Computed values

r2SCAN+rVV10//rev-vdW-DF2 predicts that the surface reaction CH2CCHCH_ads → CHCHCCH_ads + H_ads on single-crystal Rh(111) (remark: not checked against measurements; the slab's lower magnetic state isn't used) has a ΔE_rxn (species adsorbed separately) of -0.08 eV.